{"compound": "AlN", "system": "Sc_Al-Hf_Al, charge -1, spin 1, about Cs symmetry, nucleus: N with 2 Al at 1.80 Å, 1 Hf at 2.05 Å and 1 Sc at 2.15 Å, 2.05 Å from the atom with the most spin", "method": "r²SCAN on HSE06 geometries", "remark": "in a test radical the isotropic part was over 25% off the all-electron value", "isotropic ¹⁴N hyperfine coupling a [MHz]": 0.59, "axial ¹⁴N hyperfine coupling b (A∥ = a + 2b) [MHz]": -0.87}
{"compound": "h-BN", "space_group": "P6₃/mmc", "system": "Hᵢ-O_N, at the measured lattice, charge +1, spin 1/2, about Cs symmetry, nucleus: N with 3 B at 1.44 to 1.46 Å, 2.16 Å from the atom with the most spin, mean of 2 alike", "method": "PBEsol on HSE06 geometries", "isotropic ¹⁴N hyperfine coupling a [MHz]": 9.16, "axial ¹⁴N hyperfine coupling b (A∥ = a + 2b) [MHz]": 7.10, "quadrupole coupling eQVzz/h of ¹⁴N [MHz]": 0.74, "net spin on the atom (in its Voronoi cell) [electrons]": 0.131}
{"compound": "β-Si3N4", "space_group": "P63/m", "system": "Mg on Si's site next to Si on N's site, charge 0, spin 1/2, on the N site with 3 Si at a mean 1.73 Å, about Cs symmetry, nucleus: N with 3 Si at 1.72 to 1.74 Å, 3.68 Å from the atom with the most spin, mean of 2 alike", "method": "PBEsol on HSE06 geometries", "isotropic ¹⁴N hyperfine coupling a [MHz]": 9.38, "axial ¹⁴N hyperfine coupling b (A∥ = a + 2b) [MHz]": 1.06, "quadrupole coupling eQVzz/h of ¹⁴N [MHz]": -2.04, "net spin on the atom (in its Voronoi cell) [electrons]": 0.021}
{"compound": "GaN", "system": "Re_Ga center, charge +2, spin 1, about C3v symmetry, nucleus: N with 4 Ga at 1.93 to 1.96 Å, 3.77 Å from the atom with the most spin, mean of 6 alike", "method": "DD-PBE0 on HSE06 geometries", "isotropic ¹⁴N hyperfine coupling a [MHz]": 0.77, "axial ¹⁴N hyperfine coupling b (A∥ = a + 2b) [MHz]": 0.15, "net spin on the atom (in its Voronoi cell) [electrons]": 0.005}
{"compound": "Si2N2O", "space_group": "Cmc21", "system": "Co on Si's site, charge -2, spin 3/2, about C1 symmetry, nucleus: N with 2 Si at 1.65 Å and 1 Co at 1.96 Å, 1.96 Å from the atom with the most spin, the higher in isotropic coupling's size of 2 such", "method": "PBEsol on HSE06 geometries", "isotropic ¹⁴N hyperfine coupling a [MHz]": 5.84, "axial ¹⁴N hyperfine coupling b (A∥ = a + 2b) [MHz]": 1.06, "quadrupole coupling eQVzz/h of ¹⁴N [MHz]": -1.20, "net spin on the atom (in its Voronoi cell) [electrons]": 0.089}